At the r2SCAN level, Bi3In12Mg [P4/mmm] shows a bare intraband plasma frequency ħω_p of 5.75 eV, a minimum principal-axis bare plasma energy ħω_p,min of 5.56 eV, a position of the lowest plasmon resonance of 11.16 eV, a −Re(ε)/Im(ε) at a wavelength of 633 nm of 1.4, an opaque-surface solar absorptance α_sol of 15 % and a daylight transmission at 10 nm thickness of 14 %. At the r²SCAN+rVV10 level, SnY6Te5 [C2/m] shows a bare intraband plasma frequency ħω_p of 4.32 eV, a minimum principal-axis bare plasma energy ħω_p,min of 4.03 eV, a position of the lowest plasmon resonance of 1.53 eV, an energy width of the transparent range above the plasmon of 0.00 eV, an opaque-surface solar absorptance α_sol of 54 % and a daylight transmission at 10 nm thickness of 51 %. According to r2SCAN, RuIr3Si2 [Pmc21] has a bare intraband plasma frequency ħω_p of 2.95 eV, a minimum principal-axis bare plasma energy ħω_p,min of 2.73 eV, an opaque-surface solar absorptance α_sol of 43 %, a daylight transmission at 10 nm thickness of 18 %, a bandwidth of hyperbolic dispersion of 0.00 eV and an interband ε_2 averaged over 800–2500 nm of 38. At the r2SCAN level, InNi2CoC [P4/mmm] shows a bare intraband plasma frequency ħω_p of 3.45 eV, a position of the lowest plasmon resonance of 15.29 eV, an opaque-surface solar absorptance α_sol of 53 %, a daylight transmission at 10 nm thickness of 35 %, a bandwidth of hyperbolic dispersion of 0.00 eV and an interband ε_2 averaged over 800–2500 nm of 23. According to r2SCAN, IrNi2 [I4/mmm] has a bare intraband plasma frequency ħω_p of 6.78 eV, a minimum principal-axis bare plasma energy ħω_p,min of 5.11 eV, a position of the lowest plasmon resonance of 23.02 eV, a −Re(ε)/Im(ε) at a wavelength of 633 nm of 0.64, an opaque-surface solar absorptance α_sol of 26 % and a daylight transmission at 10 nm thickness of 16 %. At the r2SCAN level, Ag6MgCa [Pmm2] shows a bare intraband plasma frequency ħω_p of 6.25 eV, a minimum principal-axis bare plasma energy ħω_p,min of 5.58 eV, a position of the lowest plasmon resonance of 8.88 eV, a −Re(ε)/Im(ε) at a wavelength of 633 nm of 2.8, an opaque-surface solar absorptance α_sol of 16 % and a daylight transmission at 10 nm thickness of 44 %. At the r2SCAN level, CaIrCuGe2 [I-4m2] shows a bare intraband plasma frequency ħω_p of 5.00 eV, a minimum principal-axis bare plasma energy ħω_p,min of 4.90 eV, a position of the lowest plasmon resonance of 16.14 eV, a −Re(ε)/Im(ε) at a wavelength of 633 nm of 0.80, an opaque-surface solar absorptance α_sol of 41 % and a daylight transmission at 10 nm thickness of 54 %. At the r2SCAN level, Ta2V3Mn [P63/mmc] shows a bare intraband plasma frequency ħω_p of 3.21 eV, a minimum principal-axis bare plasma energy ħω_p,min of 3.14 eV, a position of the lowest plasmon resonance of 9.92 eV, an opaque-surface solar absorptance α_sol of 39 %, a daylight transmission at 10 nm thickness of 11 % and a bandwidth of hyperbolic dispersion of 0.00 eV. At the r2SCAN level, NbTa10 [C2/m] shows a bare intraband plasma frequency ħω_p of 7.79 eV, a minimum principal-axis bare plasma energy ħω_p,min of 7.43 eV, a −Re(ε)/Im(ε) at a wavelength of 633 nm of 0.66, an opaque-surface solar absorptance α_sol of 32 %, a daylight transmission at 10 nm thickness of 45 % and an interband ε_2 averaged over 800–2500 nm of 7.9. At the r2SCAN level, AlInLa [P-6m2] shows a bare intraband plasma frequency ħω_p of 3.66 eV, a minimum principal-axis bare plasma energy ħω_p,min of 3.16 eV, a position of the lowest plasmon resonance of 12.05 eV, an opaque-surface solar absorptance α_sol of 51 %, a daylight transmission at 10 nm thickness of 30 % and a bandwidth of hyperbolic dispersion of 0.00 eV. According to r2SCAN, Ni2YSb2 [P4/nmm] has a bare intraband plasma frequency ħω_p of 3.92 eV, a minimum principal-axis bare plasma energy ħω_p,min of 3.55 eV, a position of the lowest plasmon resonance of 16.17 eV, an opaque-surface solar absorptance α_sol of 44 %, a daylight transmission at 10 nm thickness of 26 % and a bandwidth of hyperbolic dispersion of 0.00 eV. According to r2SCAN, In2Ni4La2Ca [C2/m] has a bare intraband plasma frequency ħω_p of 3.06 eV, a minimum principal-axis bare plasma energy ħω_p,min of 2.35 eV, a position of the lowest plasmon resonance of 11.94 eV, a −Re(ε)/Im(ε) at a wavelength of 633 nm of 0.05, an opaque-surface solar absorptance α_sol of 42 % and a daylight transmission at 10 nm thickness of 26 %. At the r2SCAN level, ZnMoHf2 [P4/mmm] shows a bare intraband plasma frequency ħω_p of 4.81 eV, a minimum principal-axis bare plasma energy ħω_p,min of 4.18 eV, a position of the lowest plasmon resonance of 17.56 eV, an opaque-surface solar absorptance α_sol of 43 %, a daylight transmission at 10 nm thickness of 23 % and a bandwidth of hyperbolic dispersion of 0.00 eV. According to r2SCAN, Co2ScB2C [I4/mmm] has a bare intraband plasma frequency ħω_p of 3.04 eV, a minimum principal-axis bare plasma energy ħω_p,min of 1.98 eV, a position of the lowest plasmon resonance of 20.03 eV, a −Re(ε)/Im(ε) at a wavelength of 633 nm of 0.04, an opaque-surface solar absorptance α_sol of 42 % and a daylight transmission at 10 nm thickness of 21 %. According to r2SCAN, SnCu3Sr2Ge4 [P-4m2] has a bare intraband plasma frequency ħω_p of 4.24 eV, a minimum principal-axis bare plasma energy ħω_p,min of 1.81 eV, a position of the lowest plasmon resonance of 13.74 eV, an opaque-surface solar absorptance α_sol of 43 %, a daylight transmission at 10 nm thickness of 25 % and a bandwidth of hyperbolic dispersion of 0.00 eV. According to r2SCAN, Al2Au12Ag5 [Immm] has a bare intraband plasma frequency ħω_p of 6.41 eV, a minimum principal-axis bare plasma energy ħω_p,min of 5.87 eV, a −Re(ε)/Im(ε) at a wavelength of 633 nm of 3.5, an opaque-surface solar absorptance α_sol of 18 %, a daylight transmission at 10 nm thickness of 49 % and a bandwidth of hyperbolic dispersion of 0.00 eV. According to r2SCAN, CoPt6Zn [P4/mmm] has a bare intraband plasma frequency ħω_p of 5.95 eV, a minimum principal-axis bare plasma energy ħω_p,min of 5.44 eV, a −Re(ε)/Im(ε) at a wavelength of 633 nm of 0.58, an opaque-surface solar absorptance α_sol of 29 %, a daylight transmission at 10 nm thickness of 17 % and a bandwidth of hyperbolic dispersion of 0.00 eV. At the r2SCAN level, CuPt3Sr2 [R-3m] shows a bare intraband plasma frequency ħω_p of 4.16 eV, a minimum principal-axis bare plasma energy ħω_p,min of 3.93 eV, a position of the lowest plasmon resonance of 21.86 eV, a −Re(ε)/Im(ε) at a wavelength of 633 nm of 0.06, an opaque-surface solar absorptance α_sol of 43 % and a daylight transmission at 10 nm thickness of 25 %. At the r2SCAN level, CuPd4Ni [P4/mmm] shows a bare intraband plasma frequency ħω_p of 6.19 eV, a minimum principal-axis bare plasma energy ħω_p,min of 5.58 eV, a position of the lowest plasmon resonance of 7.80 eV, a −Re(ε)/Im(ε) at a wavelength of 633 nm of 0.83, an opaque-surface solar absorptance α_sol of 27 % and a daylight transmission at 10 nm thickness of 25 %. According to r2SCAN, Ga3PdMg4 [P4/mmm] has a bare intraband plasma frequency ħω_p of 7.64 eV, a minimum principal-axis bare plasma energy ħω_p,min of 7.40 eV, a position of the lowest plasmon resonance of 12.94 eV, a −Re(ε)/Im(ε) at a wavelength of 633 nm of 2.0, an opaque-surface solar absorptance α_sol of 16 % and a daylight transmission at 10 nm thickness of 28 %. According to r2SCAN, Al2GaLa6 [Immm] has a bare intraband plasma frequency ħω_p of 1.64 eV, a minimum principal-axis bare plasma energy ħω_p,min of 1.44 eV, a position of the lowest plasmon resonance of 11.63 eV, a −Re(ε)/Im(ε) at a wavelength of 633 nm of 0.32, an opaque-surface solar absorptance α_sol of 37 % and a daylight transmission at 10 nm thickness of 23 %. According to r2SCAN, Cu2ScP2 [P-3m1] has a bare intraband plasma frequency ħω_p of 5.00 eV, a minimum principal-axis bare plasma energy ħω_p,min of 4.87 eV, a position of the lowest plasmon resonance of 18.34 eV, an opaque-surface solar absorptance α_sol of 52 %, a daylight transmission at 10 nm thickness of 44 % and a bandwidth of hyperbolic dispersion of 0.00 eV. According to r2SCAN, Al5Ag3 [Amm2] has a bare intraband plasma frequency ħω_p of 6.84 eV, a minimum principal-axis bare plasma energy ħω_p,min of 6.49 eV, a position of the lowest plasmon resonance of 12.90 eV, a −Re(ε)/Im(ε) at a wavelength of 633 nm of 1.1, an opaque-surface solar absorptance α_sol of 19 % and a daylight transmission at 10 nm thickness of 16 %. At the r2SCAN level, Pd5PtIn6 [Cmmm] shows a bare intraband plasma frequency ħω_p of 7.17 eV, a minimum principal-axis bare plasma energy ħω_p,min of 6.96 eV, a position of the lowest plasmon resonance of 11.54 eV, a −Re(ε)/Im(ε) at a wavelength of 633 nm of 0.49, an opaque-surface solar absorptance α_sol of 30 % and a daylight transmission at 10 nm thickness of 44 %. According to r2SCAN, Rh4PrB4 [P42/nmc] has a bare intraband plasma frequency ħω_p of 3.57 eV, a minimum principal-axis bare plasma energy ħω_p,min of 2.65 eV, an opaque-surface solar absorptance α_sol of 43 %, a daylight transmission at 10 nm thickness of 24 % and an interband ε_2 averaged over 800–2500 nm of 34. At the r2SCAN level, AlMoV6 [Pm-3] shows a bare intraband plasma frequency ħω_p of 2.76 eV, a position of the lowest plasmon resonance of 17.42 eV, a −Re(ε)/Im(ε) at a wavelength of 633 nm of 0.36, an opaque-surface solar absorptance α_sol of 33 %, a daylight transmission at 10 nm thickness of 17 % and an interband ε_2 averaged over 800–2500 nm of 80. According to r2SCAN, Y2Ni5Zn5 [Pmmm] has a bare intraband plasma frequency ħω_p of 4.73 eV, a minimum principal-axis bare plasma energy ħω_p,min of 3.27 eV, a position of the lowest plasmon resonance of 13.06 eV, a −Re(ε)/Im(ε) at a wavelength of 633 nm of 0.56, an opaque-surface solar absorptance α_sol of 35 % and a daylight transmission at 10 nm thickness of 36 %. At the r2SCAN level, Ti2HfSe [Cmcm] shows a bare intraband plasma frequency ħω_p of 2.40 eV, a minimum principal-axis bare plasma energy ħω_p,min of 2.27 eV, a position of the lowest plasmon resonance of 19.64 eV, an opaque-surface solar absorptance α_sol of 44 %, a daylight transmission at 10 nm thickness of 24 % and a bandwidth of hyperbolic dispersion of 0.00 eV. According to r2SCAN, AuRu4Hf5 [P4/mmm] has a bare intraband plasma frequency ħω_p of 3.89 eV, a minimum principal-axis bare plasma energy ħω_p,min of 2.96 eV, a position of the lowest plasmon resonance of 12.66 eV, an opaque-surface solar absorptance α_sol of 46 %, a daylight transmission at 10 nm thickness of 26 % and a bandwidth of hyperbolic dispersion of 0.00 eV. According to r2SCAN, Sr2RhCu [Amm2] has a bare intraband plasma frequency ħω_p of 2.30 eV, a minimum principal-axis bare plasma energy ħω_p,min of 1.86 eV, a position of the lowest plasmon resonance of 6.06 eV, a −Re(ε)/Im(ε) at a wavelength of 633 nm of 0.04, an opaque-surface solar absorptance α_sol of 50 % and a daylight transmission at 10 nm thickness of 37 %. At the r²SCAN+rVV10 level, BiIn2Zn [R3m] shows a bare intraband plasma frequency ħω_p of 6.34 eV, a minimum principal-axis bare plasma energy ħω_p,min of 6.14 eV, a position of the lowest plasmon resonance of 11.57 eV, a −Re(ε)/Im(ε) at a wavelength of 633 nm of 0.86, an opaque-surface solar absorptance α_sol of 24 % and a daylight transmission at 10 nm thickness of 15 %. At the r²SCAN+rVV10 level, Y3CTe2 [C2/c] shows a bare intraband plasma frequency ħω_p of 2.92 eV, a minimum principal-axis bare plasma energy ħω_p,min of 2.06 eV, a position of the lowest plasmon resonance of 1.11 eV, an energy width of the transparent range above the plasmon of 0.27 eV, an opaque-surface solar absorptance α_sol of 66 % and a daylight transmission at 10 nm thickness of 48 %.